DFT results

When Si8C2Sn5Ge (space group I-42m, no. 121) is calculated with PET-MAD-S 1.6 (machine-learned potential), the volume is 21.4 Å³/atom.

We ran PET-OMat-S+D3(BJ) (machine-learned potential) on Te substituting for Se (next to 2 Pd and 1 Sn) in PdSnSe4 (space group C2/m) (1 in 24) and found that its substitution energy is 0.11 eV.

When an In dopant on a Mg site (next to 1 Se and 3 Te) in Mg2Zn2SeTe3 (space group P1, no. 1) (on 1 of 12 sublattice sites) is calculated with MS0, the calculated widest gap near the Fermi level is 1.134 eV and the calculated gap between filled and empty levels is 0.000 eV.

We ran HSEsol+SOC on the (010) surface of VAu (space group P2_1/m, no. 11) (film thickness 4.1 Å) and found that its density of states within about 0.2 eV of the Fermi level is 0.401 states/eV per atom.

When Sc3Pt4In (space group R-3m, no. 166) is calculated with HSE12s, the calculated band gap is 0.00 eV.

We ran optPBE-vdW on CoSi4 (space group P3_121, no. 152) (remark: doubtful: the average over energy may be far from the value at the Fermi level itself, and can even change the other way) and found that its density of states within about 0.4 eV of the Fermi level is 0.234 states/eV per atom.

We ran HSE06 hybrid DFT on the (010) surface of Cu3SbTe4 (space group Pmn21) (14.6 Å film) and found that its calculated band gap is 0.00 eV.

When the (100) surface of YMnSiN (space group P4/nmm, no. 129) (film thickness 7.2 Å) is calculated with PBEsol+DMFT, the calculated band gap is 0.00 eV.

When a Na dopant on a Hg site in AgCuHgGeTe4 (space group I-4, no. 82) (on 1 of 5 sublattice sites) is calculated with MACE-MPA-0 (machine-learned potential), the substitution energy is -1.01 eV.

We ran SevenNet-0 (machine-learned potential) on Zn2GaNO2 (space group Cmc21) and found that its energy of formation is -1.15 eV/atom.

When a P dopant on a Se site (site 1 of 2) in Mg3Se2Te (space group Cc, no. 9) (on 1 of 16 sublattice sites) is calculated with HSE06 hybrid DFT, the lattice constant a is 7.454 Å, the lattice constant b is 13.06 Å, the lattice constant c is 7.429 Å, the mean distance from the doped site to its 4 nearest neighbours is 2.572 Å and the change in volume per atom is -0.132 %.

When a neutral Hf vacancy (site 2 of 2) in Hf2TiVO8 (space group Pmmm, no. 47) (36-atom host supercell) is calculated with DFT (PBEsol), the density of states within about 0.4 eV of the Fermi level is 0.078 states/eV per atom, the spin polarisation near the Fermi level is -36.87 %, the net spin moment of the cell is 1 μB and the largest spin moment on one atom is 0.445 μB.

When the (010) surface of Ag2AsSe3 (space group Imm2, no. 44) (film thickness 18.0 Å) is calculated with SG4 (remark: doubtful), the work function is 5.10 eV.

We ran r²SCAN+SOC on the (10-10) surface of Sc3Pt3CuGe2 (space group P-62m, no. 189) (film thickness 11.4 Å) and found that its density of states within about 0.2 eV of the Fermi level is 0.609 states/eV per atom.

We ran MS1 on the (110) surface of WPd2Ag (space group P4/mmm, no. 123) (film thickness 7.9 Å) (remark: doubtful: it includes the strain energy of another functional's geometry) and found that its surface energy is 1.97 J/m2.

When a neutral Ga-on-As antisite defect in Ga4N2AsSb (space group P-4m2, no. 115) (32-atom host supercell) is calculated with DFT (PBEsol) (remark: doubtful), the density of states within about 0.4 eV of the Fermi level is 0.256 states/eV per atom.